First-principles data

Crystal  Space group  System  Method  Remark  Result
clean β-Si3N4(0001) surface  -  C atom (bonded to H and 2 C, and to Si of the surface; C-C 1.55 to 1.57 Å, C-surface Si 1.84 Å) of intact adsorbed aniline, coverage 0.67 per nm²  HSE06 ΔSCF on r2SCAN+rVV10 geometries  not checked against measurements; the surface is metastable, as it has a lower form  core-level C 1s binding-energy shift (relative to C bonded to H and 2 C in gaseous aniline, 1.39 and 1.39 Å from its heavy neighbours) -0.06 eV
H-covered Si(110)  -  reaction GaCl3(g) + H* → GaCl2* + HCl(g) (exchange with a surface group; the two bonds swap partners) at a surface Si atom, 1.25 nm² cell  r2SCAN+rVV10  other bonds change too  zero-point energy correction to the activation energy from the adsorbed state -0.10 eV; zero-point correction to ETS, with the separated reactants as the zero of energy -0.09 eV; difference in zero-point energy between the separated products and the separated reactants (products minus reactants) -0.04 eV
phosphorus at the coincidence interface joining the (111) face of copper to the tantalum-terminated (0001) face of trigonal Ta2N  -  substituting on the most open Cu site, one solute atom per 0.72 nm², matched at 13:9 surface cells, rotated by 13.9°, Ta2N strained by -1.2% and -1.2%  r2SCAN  not checked against measurements; an idealized interface, with no sites tried inside the Ta2N  segregation energy ΔE_seg from a bulk Cu substitutional site (negative if bound) -0.54 eV
Wulff-shaped particle of tetragonal (P42/nmc) ZrO2  -  with water at a chemical potential of -1.5 eV from a free molecule's energy at 0 K, from bulk and surface energies alone  r2SCAN on r2SCAN+rVV10 geometries  the same calculation in r2SCAN+rVV10 missed its lab check; rough under about 2 nm  equivalent sphere diameter below which it is more stable than the monoclinic (P21/c) phase (at that phase's density) 0.55 nm
the Al adatom on Al-terminated C15 Al2Lu(111)  -  ideal cut, lowest-energy termination  PBEsol + transition-state theory with r2SCAN vibrations  the same calculation in r2SCAN missed its lab check on pure metals' adatoms  lg D_defect (D in cm²/s, 300 °C) -9.5; log10 of the surface mass-transport diffusivity δD (cm³/s) at 100 °C, stoichiometric crystal -32.7; log10 of the surface mass-transport diffusivity δD (cm³/s) at 300 °C, stoichiometric crystal -24.6; log10 of the surface mass-transport diffusivity δD (cm³/s) at 400 °C, stoichiometric crystal -22.3
pristine (100) surface of TiN  -  bis(ethylcyclopentadienyl)ruthenium adsorbed on a full inhibitor layer of 1,3-dimethylimidazol-2-ylidene (bound by IMe → C5H7N2* + ½ H2; 3.4 per nm²), 1.78 nm² cell, gas at 10 Pa  transition-state theory on r2SCAN+rVV10  not checked against measurements; its electronic state is in doubt; with estimated vibrations  log10 of the equilibrium fractional coverage by the intact molecule at 250 °C, ignoring reactions -7.2
OSiO adsorbed at the Al-terminated γ-TiAl(110) surface  -  -  rev-vdW-DF2  this method missed its lab check  formation energy relative to H2O(g), SiH4(g) and H2(g) -3.38 eV
MoO2I2 adsorbed on Mo(321)  -  -  RPBE//rev-vdW-DF2  the same calculation in rev-vdW-DF2 missed its lab check on binding energies  harmonic ΔG_ads at 200 °C, 10 Pa -3.37 eV; harmonic ΔG_ads at 300 °C, 10 Pa -3.08 eV; harmonic ΔG_ads at 400 °C, 10 Pa -2.80 eV
gas-phase dissociative electron attachment e⁻ + WPhCl5 → WCl5⁻ + Ph  -  -  B2GP-PLYP-D3(BJ)//ωB97X-D3(BJ)  not checked against measurements  thermochemical threshold at 0 K -1.45 eV
Ir2P  Fm-3m, cubic  (111) top surface, current in that plane and perpendicular to [10-1], single crystal with fully diffuse surfaces  r2SCAN + a Boltzmann size-effect model  not checked against measurements; its bulk resistivity comes from a calculation that missed its lab check; the lattice has imaginary phonons at 295 K in one or more functionals  square-wire resistivity at 295 K and 5 nm linewidth 22.0 μΩ·cm; square-wire resistivity at 295 K and 10 nm linewidth 12.9 μΩ·cm; square-wire resistivity at 295 K and 20 nm linewidth 8.32 μΩ·cm
amorphous Ga2O3  -  O atom (bonded to 3 Ga at 1.80 to 1.92 Å) (the lower in coupling of 2 such), defect-free, quenched sample 2  r2SCAN with semicore states  such values missed their lab check; a learned potential made the glass  ¹⁷O quadrupolar coupling constant C_Q 4.32 MHz
free-standing rutile (P42/mnm) TiO2(001) slab with 10 cation layers  -  2×2 cell, with 12 H2O taken up on each face per 84 Å² cell  LDA on r2SCAN+rVV10 geometries  not checked against measurements; these methods wrongly put other TiO2 phases below rutile  energy above the bulk rutile polymorph (P42/mnm) plus free H2O at 0 K -414.6 meV per cation